Calculated properties

Calculations on antimony at the cadmium position (Sb_Cd) in CdZn3S4 (P3m1, trigonal) (1 out of 4) with DFT-LDA (remark: doubtful: the moment doesn't fit the electron count, so bands are partly filled on this k-mesh) yield a total spin moment per cell of 0.888 μB and a maximum site-projected spin moment of 0.164 μB.